monoclinic HfO2 [P21/c, No. 14], copper interstitial (Cu_i), charge +2, spin 1/2, about Ci symmetry, nucleus: Hf with 7 O at 2.04 to 2.23 Å and 1 Cu at 2.55 Å, 2.55 Å from the atom with the most spin, mean of 2 alike; r2SCAN on HSE06 geometries; local spin population from Voronoi analysis: -0.006 electrons